* OH-terminated α-cristobalite SiO2(101) with 4.9 OH nm⁻² as single silanols, reaction Mg-O-H* + SiMe3(NMe2) → Mg-O-SiMe3* + HNMe2 (next cycle's ligand exchange; following O-H* + MgCp2 → O-Mg(C5H5)* + CpH and then O-Mg(C5H5)* + H2O → O-Mg(OH)* + CpH; the grafted Mg is bonded to two O and one OH of the surface), 1.63 nm² cell: RPBE//r2SCAN+rVV10 (remark: not checked against measurements; the reference surface relaxed to a lower form; the starting fragment isn't quite the equation's) reactant adsorption energy (negative if bound) -0.27 eV
* Ge(110) surface with all other surface sites capped by H, reaction Si2Cl6(g) → SiCl3* + SiCl3* (dissociative adsorption) at two bonded surface atoms (bare Ge and bare Ge), 1.36 nm² cell: r2SCAN+rVV10 (remark: not checked against measurements) adsorption energy before reaction (negative if bound) -0.44 eV, energy of the product relative to the separated reactants -1.51 eV
* clean Si(001)-2x1, reaction Si(SiH3)4(g) → Si(SiH3)3* + SiH3* (dissociative adsorption; the two halves go to facing atoms of two dimer rows) at whichever two nearby dimer atoms give the lowest path (bare Si and bare Si), 2.36 nm² cell: r2SCAN+rVV10 (remark: not checked against measurements) adsorption energy before reaction (negative if bound) -0.91 eV, reaction energy at the most stable site found, from separated reactants to product -3.07 eV
* β-Si3N4(0001) surface with 6.0 NH2/nm² and 6.0 NH/nm², reaction Si-N-H* + AlCl3 → Si-N-AlCl2* + HCl (next cycle's ligand exchange; following N-H* + SiCl4 → N-SiCl3* + HCl and then N-SiCl3* + NH3 → N-SiCl2(NH2)* + HCl and then N-SiCl2(NH2)* + NH3 → N-SiCl(NH2)2* + HCl and then N-SiCl(NH2)2* + NH3 → N-Si(NH2)3* + HCl; the grafted Si is bonded to one NH of the surface), 1.50 nm² cell: RPBE//r2SCAN+rVV10 (remark: not checked against measurements) reactant adsorption energy (negative if bound) -1.37 eV, overall reaction energy ΔE (isolated reactants → isolated products) -0.58 eV, E(adsorbed products before desorption) − E(separated reactants) -0.67 eV, desorption energy of the gas-phase product 0.09 eV